DFT results

crystal  symmetry  system  expt.  functional  remark  result
Ti3Co3Ge2Si  P-6  +2% biaxial strain in the (0001) plane  -  DFT (PBEsol)  -  density of states within about 0.2 eV of the Fermi level 0.926 states/eV per atom; energy relative to the unstrained cell 8.547 meV/atom; mean in-plane stress, positive in tension 4.782 GPa
GePb2C2Sn  Imm2  -  -  DFT (PBE)  -  density of states within about 0.2 eV of the Fermi level 0.110 states/eV per atom
Pb2ZrNbO6  P4/mmm  +3% uniaxial strain along [110]  -  WC  -  density of states within about 0.2 eV of the Fermi level 0.334 states/eV per atom; uniaxial stress, positive in tension 4.210 GPa
TiH2  Fm-3m  on the lattice of ZrH2  -  DFT-LDA  -  density of states within about 0.2 eV of the Fermi level 0.765 states/eV per atom; mean Fermi velocity 1.606 10⁵ m/s
GaSbSe3  R3m  at 8 GPa  -  TPSS  -  density of states within about 0.2 eV of the Fermi level 0.511 states/eV per atom
PrFe2Ge2  I4/mmm  +2.25% shear strain between [100] and [001]  -  DFT (PBEsol)  doubtful  density of states within about 0.2 eV of the Fermi level 1.414 states/eV per atom; spin polarisation near the Fermi level 61.03 %; largest spin moment on one atom 1.881 μB; energy relative to the unstrained cell 1.848 meV/atom
NbOs2Al  Fm-3m  -  -  r²SCAN+rVV10  -  density of states within about 0.2 eV of the Fermi level 0.057 states/eV per atom
ordered Zr0.5Ti0.5Si  Pmc2_1  +2% uniaxial strain along [001]  -  DFT (r2SCAN)  -  density of states within about 0.2 eV of the Fermi level 0.288 states/eV per atom; energy relative to the unstrained cell 3.485 meV/atom; uniaxial stress, positive in tension 3.419 GPa
Co3ZnC  Pm-3m  -  -  DFT (PBEsol)  -  density of states within about 0.2 eV of the Fermi level 0.827 states/eV per atom; spin polarisation near the Fermi level -47.70 %; largest spin moment on one atom 0.336 μB
ordered Mg0.5Zn0.5  Pm-3m  at 5 GPa  -  DFT (r2SCAN)  -  density of states within about 0.2 eV of the Fermi level 0.280 states/eV per atom; mean Fermi velocity 13.07 10⁵ m/s
CaTaO3  Pm-3m  +1.5% uniaxial strain along [110]  -  WC  -  density of states within about 0.2 eV of the Fermi level 0.228 states/eV per atom
Si2CGe  P-4m2  +2% biaxial strain in the (001) plane  -  PBE+D3(BJ)  -  density of states within about 0.2 eV of the Fermi level 0.150 states/eV per atom; energy relative to the unstrained cell 6.814 meV/atom; mean in-plane stress, positive in tension 3.421 GPa
KGeAsF2  P-6m2  at 1.5 GPa  -  DFT (PBE)  -  density of states within about 0.2 eV of the Fermi level 0.448 states/eV per atom
HfZr4C2N3  R-3m  +1.2% uniaxial strain along [0001]  -  DFT (PBE)  -  density of states within about 0.2 eV of the Fermi level 0.252 states/eV per atom; energy relative to the unstrained cell 2.071 meV/atom; uniaxial stress, positive in tension 4.482 GPa
antiperovskite Cr3GaN  -  -  -  PW91  -  density of states within about 0.2 eV of the Fermi level 0.987 states/eV per atom
TiTaC  R3m  -  -  MS2  -  density of states within about 0.2 eV of the Fermi level 0.650 states/eV per atom; mean Fermi velocity 3.714 10⁵ m/s
NbS2  -  atomically thin sheet, +3% uniaxial strain in its plane, at right angles to a shortest lattice vector, other dimensions held  -  GFN1-xTB (tight binding)  -  density of states within about 0.2 eV of the Fermi level 1.509 states/eV per atom; energy relative to the unstrained cell 5.302 meV/atom; uniaxial stress, positive in tension 1.649 N/m
AuAlCl4  R-3m  -  -  rVV10  -  density of states within about 0.2 eV of the Fermi level 1.109 states/eV per atom
BiAsO4  P-4m2  on the lattice of BiVO4  -  WC  -  density of states within about 0.2 eV of the Fermi level 0.492 states/eV per atom
L11 CoPt  -  -  CoPt (CuAuI type, P4/mmm): ordered moment 1.6 μB (for Co, ordered)  DFT (PBEsol)  -  density of states within about 0.2 eV of the Fermi level 1.051 states/eV per atom; mean Fermi velocity 3.956 10⁵ m/s; spin polarisation near the Fermi level -64.55 %; largest spin moment on one atom 1.860 μB
Ti2CuAl  P4/mmm  -  -  DFT-LDA  -  density of states within about 0.2 eV of the Fermi level 0.999 states/eV per atom
ordered Sn0.125Si0.875  P3m1  -  -  SCAN  -  density of states within about 0.2 eV of the Fermi level 0.074 states/eV per atom
TiW3  P2/m  +1.5% uniaxial strain along [001], other dimensions held  -  DFT-LDA  -  density of states within about 0.2 eV of the Fermi level 0.872 states/eV per atom; energy relative to the unstrained cell 3.886 meV/atom; uniaxial stress, positive in tension 5.807 GPa
Fe2PBr  R-3m  at 9 GPa  -  WC  doubtful  density of states within about 0.2 eV of the Fermi level 0.453 states/eV per atom; spin polarisation near the Fermi level -50.19 %
SrTi2HfO6  P4/mmm  -  -  DFT-LDA  -  density of states within about 0.2 eV of the Fermi level 0.452 states/eV per atom
TaWS2Se2  P3m1  -  -  revTPSS  -  density of states within about 0.2 eV of the Fermi level 0.424 states/eV per atom
Au2SrSnO4  P-3m1  -  -  BLYP  doubtful  density of states within about 0.2 eV of the Fermi level 0.685 states/eV per atom
MoCoSi4  R-3m  at 1.5 GPa  -  DFT-LDA  -  density of states within about 0.2 eV of the Fermi level 0.404 states/eV per atom
AgCuAl  Imm2  +1% uniaxial strain along [001]  -  DFT (PBE)  -  density of states within about 0.2 eV of the Fermi level 0.234 states/eV per atom; mean Fermi velocity 10.89 10⁵ m/s; energy relative to the unstrained cell 0.061 meV/atom; uniaxial stress, positive in tension 0.310 GPa
Sn2CS  P6_3/mmc  -  -  rSCAN  -  density of states within about 0.2 eV of the Fermi level 0.295 states/eV per atom
BaCuO2  Cmmm  -  -  r²SCAN+rVV10  -  density of states within about 0.2 eV of the Fermi level 0.350 states/eV per atom
HfTi2NbN4  P2/m  -  -  DFT (r2SCAN)  -  density of states within about 0.2 eV of the Fermi level 0.415 states/eV per atom